Simulation summary

When an N atom (bonded to 2 C and Zr, and to Si of the surface) of intact adsorbed Zr(NMe2)4 on F/Si(100)-(2×1) (1 ML, one F per dimer atom) (adsorbate coverage of 0.85 per nm²) is calculated with r2SCAN+rVV10 (remark: at best metastable, as a reacted form is lower), the minimum N–C bond length is 1.47 Å, the largest bond length d(N–C) is 1.48 Å, the nitrogen–zirconium bond length is 2.42 Å, the distance from adsorbate N to the bonded surface Si atom is 1.83 Å and the height h above the top non-H atom of the adsorbate-free slab is 0.4 Å.